Computed values

formula	symmetry	functional	remark	mixing enthalpy with respect to P-6m2 WC and P-6m2 MoC [meV per atom]
Mo2WC3	R32	PBEsol	doubtful: it includes the strain energy of another functional's geometry	-0.611